Simulation summary

Compound & Symmetry & System & Method & Remark & Result \\
\hline
fluorite-type NbH2 & Fm-3m & - & r2SCAN meta-GGA & - & DOS within ~0.2 eV of E$_F$ 0.318 states/eV per atom; Fermi-surface average of v$_F$ 5.632 10⁵ m/s \\
CaNi2P2 & I4/mmm & +1.2% uniaxial strain along [001] & DFT (PBE) & - & DOS within ~0.2 eV of E$_F$ 0.441 states/eV per atom; strain energy per atom 1.092 meV/atom; stress along the uniaxial loading direction (positive for tension) 1.962 GPa \\
MnFeNi & I4mm & - & r2SCAN meta-GGA & not the ground state & DOS within ~0.2 eV of E$_F$ 0.556 states/eV per atom; Fermi-surface average of v$_F$ 4.487 10⁵ m/s; DOS spin polarization near E$_F$ -32.06 %; largest single-site spin moment (m$_{max}$) 3.250 μ_B \\
Cd2Bi & P63/mmc & at 6 GPa & r²SCAN+SOC & doubtful & DOS within ~0.2 eV of E$_F$ 0.444 states/eV per atom \\
TiS$_2$ & P$\bar{3}$m1 & biaxial ε$_∥$ = +3%, (0001) plane & DFT-LDA & doubtful & DOS within ~0.2 eV of E$_F$ 0.172 states/eV per atom \\
TlBiMo$_2$O$_6$ & Pmm2 & - & r2SCAN meta-GGA & - & DOS within ~0.2 eV of E$_F$ 0.256 states/eV per atom \\
ordered W$_{0.25}$Mo$_{0.75}$N & C2/m & +3% [010] uniaxial strain & DFT (PBEsol) & - & DOS within ~0.2 eV of E$_F$ 0.452 states/eV per atom; strain energy per atom 13.64 meV/atom; stress along the uniaxial loading direction (positive for tension) 14.61 GPa \\
TaNbN & P4/nmm & +0.8% [110] uniaxial strain & DFT (PBEsol) & - & DOS within ~0.2 eV of E$_F$ 0.530 states/eV per atom; strain energy per atom 0.947 meV/atom; stress along the uniaxial loading direction (positive for tension) 3.004 GPa \\
PbSi$_4$C$_3$Ge$_2$ & R3m & at a pressure of 8 GPa & DFT-LDA & - & DOS within ~0.2 eV of E$_F$ 0.176 states/eV per atom \\
Ge$_7$C & Amm2 & - & r2SCAN meta-GGA & - & DOS within ~0.2 eV of E$_F$ 0.097 states/eV per atom \\
RuPbGeTaO$_6$ & F$\bar{4}$3m & - & DFT (PBE) & - & DOS within ~0.2 eV of E$_F$ 0.331 states/eV per atom; DOS spin polarization near E$_F$ -67.55 %; largest single-site spin moment (m$_{max}$) 0.775 μ_B \\
CuO & P4$_2$/mmc & biaxial ε$_∥$ = -1.5%, (001) plane & optB86b-vdW & - & DOS within ~0.2 eV of E$_F$ 0.575 states/eV per atom; Fermi-surface average of v$_F$ 2.862 10⁵ m/s \\